DFT results

| Formula | Space group | Case | Theory | Remark | Result |
|---|---|---|---|---|---|
| monoclinic gallium oxide | - | Ni_Ga, energetically preferred configuration in each charge state | r²SCAN | not checked against measurements | lowest principal value of the elastic dipole (positive if it expands the crystal) (charge +1, Fermi level at the valence band top) -6.3 eV; middle principal value of the elastic dipole (positive if it expands the crystal) (charge +1, Fermi level at the valence band top) -5.5 eV; highest principal value of the elastic dipole (positive if it expands the crystal) (charge +1, Fermi level at the valence band top) -4.3 eV |
| monoclinic hafnium oxide | P21/c, No. 14 | (Ti_Hf–N_O) defect complex, energetically preferred configuration in each charge state | r²SCAN | not checked against measurements | lowest principal value of the elastic dipole (positive if it expands the crystal) (charge +3, Fermi level at the valence band top) -7.2 eV; middle principal value of the elastic dipole (positive if it expands the crystal) (charge +3, Fermi level at the valence band top) 2.4 eV; highest principal value of the elastic dipole (positive if it expands the crystal) (charge +3, Fermi level at the valence band top) 7.1 eV |